Computed values

| Crystal | Space group | Method | Remark | Result |
|---|---|---|---|---|
| LaRuP | No. 194 | r2SCAN | doubtful: the average over energy may be far from the value at the Fermi level itself, and can even change the other way | density of states within about 0.2 eV of the Fermi energy 0.872 states/eV per atom |
| CuGaSeTe | No. 9 | r2SCAN | - | hole effective mass (harmonic mean over directions) 0.192 m0 |